DFT results

According to rev-vdW-DF2, CHCC/ε-TaN(10-11) (N-terminated surface) has a net charge of the adsorbed species by Bader analysis of -1.39 e, a Δφ on adsorption at 1.12 nm² per adsorbate of 0.16 eV and a maximum harmonic vibrational wavenumber of the adsorbate of 3102 cm^-1.

According to r2SCAN+rVV10, BF3 on the chlorinated monoclinic HfO2(-111) slab, terminal Cl at 2.3 nm⁻² and bridging Cl at 6.9 nm⁻² (molecular adsorption, coverage 0.76 nm⁻²) has a net charge of the adsorbed species by Bader partitioning of -0.04 e and a change in vacuum level on adsorption of 0.10 eV.

At the rev-vdW-DF2 level, Ti(C6H6)(NH3) adsorbed on the N/Ti termination of TiN(100) shows a net charge of the adsorbed species by Bader analysis of 0.26 e, a Δφ on adsorption at 1.07 nm² per adsorbate of -0.13 eV and a maximum harmonic vibrational wavenumber of the adsorbate of 3424 cm^-1.

At the r2SCAN+rVV10 level, 1,2,4-triazole adsorbed on Si0.5Ge0.5(100)-(2×1), with one H on each dimer atom (molecular adsorption, coverage 0.82 nm⁻²) (remark: one random arrangement of the alloy) shows a net charge of the adsorbed species by Bader partitioning of 0.00 e and a change in vacuum level on adsorption of -0.55 eV.

At the r2SCAN+rVV10 level, adsorbed WF6 on hydroxylated bixbyite-type Y2O3(111), 3.1 bridging OH/nm² (molecular adsorption, coverage 0.52 nm⁻²) (remark: a bond of the surface opens) shows a net charge of the adsorbed species by Bader partitioning of -0.82 e and a change in vacuum level on adsorption of 0.86 eV.

At the rev-vdW-DF2 level, Ni(cyclo[C(CHCH3)CHCHCHCH]) adsorbed on Al/Ni-terminated NiAl(110) precovered with 2.1 I per nm² (0.94 nm² surface supercell) shows a net charge of the adsorbed species by Bader analysis of -1.11 e, a ΔΦ (after minus before adsorption) of -0.25 eV and a maximum harmonic vibrational wavenumber of the adsorbate of 3144 cm^-1.

At the rev-vdW-DF2 level, Rh(CH3C(O)CHC(CH2)O)(C2H4)2 adsorbed on Rh(111) precovered with 23.5 B per nm² (1.57 nm² surface supercell) (remark: the surface itself rearranges; the layer rearranges into a lower form than its reference; the search may have missed a lower arrangement of the layer) shows a net charge of the adsorbed species by Bader analysis of -1.97 e, a ΔΦ (after minus before adsorption) of -1.00 eV and a maximum harmonic vibrational wavenumber of the adsorbate of 3151 cm^-1.

According to r2SCAN+rVV10, 1,3-dimethylimidazol-2-ylidene adsorbed on diamond(100)-(2×1), with one H on each dimer atom (molecular adsorption, coverage 0.99 nm⁻²) has a net charge of the adsorbed species by Bader partitioning of 0.00 e and a change in vacuum level on adsorption of -0.08 eV.

At the r2SCAN+rVV10 level, N,N'-diisopropylacetamidine adsorbed on bare Cu(111) (molecular adsorption, coverage 0.67 nm⁻²) shows a net charge of the adsorbed species by Bader partitioning of 0.07 e and a change in surface work function due to the adsorbate of -1.50 eV.

At the r2SCAN+rVV10 level, F2 adsorbate on non-crystalline Al2O3 with an areal density of 7.2 OH groups per nm² (molecular adsorption, coverage 0.90 nm⁻²) (remark: one small patch, and a learned potential made the glass; the surface is metastable, as it has a lower form; at best metastable, as a reacted form is lower in r2SCAN+rVV10) shows a net charge of the adsorbed species by Bader partitioning of -0.42 e and a change in vacuum level on adsorption of 0.70 eV.

At the r2SCAN+rVV10 level, WF6 adsorbed on hydroxylated rutile SnO2(110), with 4.7 terminal OH and 4.7 bridging OH per nm² (coverage 0.78 per nm², intact) shows a net charge of the adsorbed species by Bader partitioning of -0.25 e and a change in vacuum level on adsorption of 0.82 eV.

At the rev-vdW-DF2 level, Ta(CH3NCH2) adsorbed on Al-terminated Al3Ta(110) shows a net charge of the adsorbed species by Bader analysis of -1.16 e, a Δφ on adsorption at 1.4 nm² per adsorbate of -0.31 eV and a maximum harmonic vibrational wavenumber of the adsorbate of 2990 cm^-1.

At the r2SCAN+rVV10 level, clean C54-TiSi2(001) with adsorbed SiHCl3 (molecular adsorption, coverage 0.64 nm⁻²) (remark: the thin slab distorts; the surface is metastable, as it has a lower form; at best metastable, as a reacted form is lower in r2SCAN+rVV10) shows a net charge of the adsorbed species by Bader partitioning of -0.11 e and a change in surface work function due to the adsorbate of -0.26 eV.

According to rev-vdW-DF2, the cyclo[C(CHC)CH(O)CHCHCHCH] surface species on ruthenium (10-15) has a net charge of the adsorbed species by Bader analysis of -1.42 e, a Δφ on adsorption at 1.35 nm² per adsorbate of -0.34 eV and a maximum harmonic vibrational wavenumber of the adsorbate of 3074 cm^-1.

At the r2SCAN+rVV10 level, BBr3 adsorbed on α-cristobalite SiO2(101) with 4.9 single silanols per nm² (coverage 0.61 per nm², intact) shows a net charge of the adsorbed species by Bader partitioning of 0.04 e and a change in vacuum level on adsorption of 0.56 eV.

According to rev-vdW-DF2, adsorbed CH2CH on Ir(111) with preadsorbed C at 3.9 atoms/nm² (1.03 nm² surface supercell) (remark: the search may have missed a lower arrangement of the layer) has a net charge of the adsorbed species by Bader analysis of -0.17 e, a ΔΦ (after minus before adsorption) of -0.38 eV and a maximum harmonic vibrational wavenumber of the adsorbate of 3001 cm^-1.

At the r2SCAN+rVV10 level, Zr(NEtMe)4 adsorbed on Mo(110), with half a layer of O in threefold hollows (2×1) (molecular adsorption, coverage 0.55 nm⁻²) (remark: at best metastable, as a reacted form is lower in r2SCAN+rVV10) shows a net charge of the adsorbed species by Bader partitioning of 0.41 e and a change in surface work function due to the adsorbate of -1.17 eV.

According to r2SCAN+rVV10, MoO2Cl2 on θ = 0.5 ML O (threefold hollows, 2×1) on W(110) (molecular adsorption, coverage 0.88 nm⁻²) (remark: partly dissociated, with a bond stretched by over 18%; at best metastable, as a reacted form is lower in r2SCAN+rVV10) has a net charge of the adsorbed species by Bader partitioning of -0.94 e and a change in surface work function due to the adsorbate of 0.45 eV.

At the rev-vdW-DF2 level, SiH2CH3 adsorbed on Ru/Si-terminated CsCl-type RuSi(110) shows a net charge of the adsorbed species by Bader analysis of 0.15 e, a Δφ on adsorption at 0.97 nm² per adsorbate of -0.33 eV and a maximum harmonic vibrational wavenumber of the adsorbate of 3022 cm^-1.

At the r2SCAN+rVV10 level, In(NMe2)3 adsorbed on hydroxylated wurtzite ZnO(10-10), with 3.0 terminal OH, 3.0 bridging OH and 3.0 H2O per nm² (molecular adsorption, coverage 0.75 nm⁻²) (remark: at best metastable, as a reacted form is lower in r2SCAN+rVV10; a bond of the surface opens) shows a net charge of the adsorbed species by Bader partitioning of 0.02 e and a change in vacuum level on adsorption of 0.13 eV.

According to rev-vdW-DF2, CH3C(CH)O on Al-terminated RuAl(100) has a net charge of the adsorbed species by Bader analysis of -1.61 e, a Δφ on adsorption at 1.07 nm² per adsorbate of 0.54 eV and a maximum harmonic vibrational wavenumber of the adsorbate of 3038 cm^-1.

At the rev-vdW-DF2 level, Pt(CH2CHCH) on Pt(111) shows a net charge of the adsorbed species by Bader analysis of 0.09 e, a Δφ on adsorption at 1.29 nm² per adsorbate of -0.72 eV and a maximum harmonic vibrational wavenumber of the adsorbate of 3048 cm^-1.

At the r2SCAN+rVV10 level, MeSH adsorbed on bare NiSi(010), in the setting Pnma, whose b is the shortest axis (molecular adsorption, coverage 0.89 nm⁻²) (remark: the thin slab distorts; the surface is metastable, as it has a lower form; at best metastable, as a reacted form is lower in r2SCAN+rVV10) shows a net charge of the adsorbed species by Bader partitioning of 0.08 e and a change in surface work function due to the adsorbate of -0.83 eV.

According to r2SCAN+rVV10, C2H6 on fluorinated β-Ga2O3(010) (2.9 terminal F and 8.7 bridging F per nm²) (molecular adsorption, coverage 0.73 nm⁻²) (remark: the surface is metastable, as it has a lower form) has a net charge of the adsorbed species by Bader partitioning of 0.05 e and a change in vacuum level on adsorption of -0.29 eV.